Computed values

| Formula | Symmetry | Method | Result |
|---|---|---|---|
| Al₄N₃P | P3m1, No. 156 | DFT (PBEsol) | elastic constant C33 276.7 GPa; elastic constant C44 62.79 GPa; Poisson's ratio (Hill average) 0.294; Vickers hardness (empirical estimate) 10.89 GPa; longitudinal speed of sound in a polycrystal 9.065 km/s; transverse speed of sound in a polycrystal 4.896 km/s |
| Mg2GeSiAs4 | I-4 | DFT (PBEsol) | elastic constant C33 67.12 GPa; elastic constant C44 38.57 GPa; highest zone-centre vibration of the computed cell 381.4 cm⁻¹; Poisson's ratio (Hill average) 0.310; longitudinal speed of sound in a polycrystal 4.926 km/s; transverse speed of sound in a polycrystal 2.584 km/s |
| In4Ga3As4Sb3 | R3m | DFT (PBEsol) | elastic constant C33 104.7 GPa; elastic constant C44 23.20 GPa; Poisson's ratio (Hill average) 0.280; Vickers hardness (empirical estimate) 4.071 GPa |
| CaZrO₃ | R3̄, No. 148 | DFT (PBEsol) | elastic constant C33 172.1 GPa; elastic constant C44 55.92 GPa; Poisson's ratio (Hill average) 0.306; longitudinal speed of sound in a polycrystal 6.988 km/s; transverse speed of sound in a polycrystal 3.695 km/s; elastic Debye temperature 517.1 K |
| Cr₃Pd₂ | I4/mmm, No. 139 | DFT (PBEsol) | elastic constant C33 283.8 GPa; elastic constant C44 89.99 GPa; Poisson's ratio (Hill average) 0.341; longitudinal speed of sound in a polycrystal 5.974 km/s; transverse speed of sound in a polycrystal 2.933 km/s; elastic Debye temperature 421.1 K |
| Ta₂NbCN₂ | P3m1, No. 156 | DFT (PBEsol) | elastic constant C33 838.2 GPa; elastic constant C44 190.8 GPa; Poisson's ratio (Hill average) 0.232; longitudinal speed of sound in a polycrystal 7.024 km/s; transverse speed of sound in a polycrystal 4.150 km/s; elastic Debye temperature 618.6 K |
| LaYZn₂In₂ | P3̄m1, No. 164 | DFT (PBEsol) | elastic constant C33 82.63 GPa; elastic constant C44 51.52 GPa; Poisson's ratio (Hill average) 0.228; longitudinal speed of sound in a polycrystal 4.266 km/s; transverse speed of sound in a polycrystal 2.531 km/s; elastic Debye temperature 291.8 K |
| Zr₆IrSb₂ | P6̄2m, No. 189 | hybrid DFT (HSE06) | elastic constant C33 197.7 GPa; elastic constant C44 87.77 GPa; Poisson's ratio (Hill average) 0.262 |
| Cu₈Ge | I4/mmm, No. 139 | DFT (PBEsol) | elastic constant C33 197.2 GPa; elastic constant C44 75.84 GPa; Poisson's ratio (Hill average) 0.364; longitudinal speed of sound in a polycrystal 4.946 km/s; transverse speed of sound in a polycrystal 2.284 km/s; elastic Debye temperature 337.4 K |
| HfCo2Al5 | I4/mmm | DFT (PBEsol) | elastic constant C33 218.1 GPa; elastic constant C44 104.7 GPa; Poisson's ratio (Hill average) 0.215; longitudinal speed of sound in a polycrystal 6.431 km/s; transverse speed of sound in a polycrystal 3.875 km/s; elastic Debye temperature 528.5 K |
| TiTaSi | P4/nmm, No. 129 | DFT (PBEsol) | elastic constant C33 378.1 GPa; elastic constant C44 100.7 GPa; Poisson's ratio (Hill average) 0.296 |
| Sc₆Sb₂P | P6̄2m, No. 189 | DFT (PBEsol) | elastic constant C33 142.5 GPa; elastic constant C44 64.48 GPa; Poisson's ratio (Hill average) 0.238 |
| Y₅ScAl₄ | P4/mmm, No. 123 | DFT (PBEsol) | elastic constant C33 74.66 GPa; elastic constant C44 66.34 GPa; Poisson's ratio (Hill average) 0.256; longitudinal speed of sound in a polycrystal 5.118 km/s; transverse speed of sound in a polycrystal 2.929 km/s; elastic Debye temperature 337.4 K |
| Hf₃Pt₂NiAl₃ | P6̄2m, No. 189 | DFT (PBEsol) | elastic constant C33 217.1 GPa; elastic constant C44 110.8 GPa; Poisson's ratio (Hill average) 0.289; longitudinal speed of sound in a polycrystal 4.849 km/s; transverse speed of sound in a polycrystal 2.640 km/s; elastic Debye temperature 344.1 K |
| YIr₄Ge₆ | I4̄2m, No. 121 | DFT (PBEsol) | elastic constant C33 305.9 GPa; elastic constant C44 77.00 GPa; Poisson's ratio (Hill average) 0.313; longitudinal speed of sound in a polycrystal 4.883 km/s; transverse speed of sound in a polycrystal 2.546 km/s; elastic Debye temperature 326.1 K |
| Co₂ZrGe₂ | Fmmm, No. 69 | hybrid DFT (HSE06) | elastic constant C33 316.2 GPa; elastic constant C44 103.4 GPa; Poisson's ratio (Hill average) 0.264; longitudinal speed of sound in a polycrystal 6.207 km/s; transverse speed of sound in a polycrystal 3.514 km/s; elastic Debye temperature 480.3 K |